| crystal | system | theory | remark | Bader charge on O in the ground state [e] | final-state Bader charge of O, including the core-hole charge [e] |
|---|---|---|---|---|---|
| OH-terminated m-HfO2(001) (7.6 bridging OH nm⁻²) | surface O atom (bonded to 2 Hf, and to Hf of the adsorbate; level with the adsorbate-free surface's top heavy atom) beside reacted HfCp(NMe2)3 (turned into C11H24HfN3 (with H from the slab, on Hf and O)), 0.95 nm⁻² coverage | r2SCAN on r2SCAN+rVV10 geometries | other products may be lower | -1.30 | -0.79 |